K2CaCd2O4 (C2/m) | r²SCAN shifted to the HSE06 gap | computed onset–gap separation (E_onset − E_gap) 0.14 eV | absorption threshold for vertical transitions at α = 10 μm⁻¹ 3.69 eV | linear absorption coefficient (direct transitions, 589 nm) 0.00 per μm | theoretical maximum power conversion efficiency of a 0.5 μm thick solar cell from direct absorption 7.7 %
WRuRhIr (Pmmm) | r²SCAN | average interband ε₂ between 800 and 2500 nm 53